Simulation summary

HSE06 hybrid DFT predicts that MgCdCaSi2 in I-4m2 has a DOS near EF (about ±0.2 eV) of 0.213 states/eV per atom, a GH of 31.54 GPa, a VRH-averaged elastic modulus E of 80.52 GPa, a C11 of 116.0 GPa, a C12 of 21.54 GPa and a C13 of 35.36 GPa.
optPBE-vdW predicts that Ti2NbC2N in Amm2 has a formation energy from the elements of -0.64 eV/atom.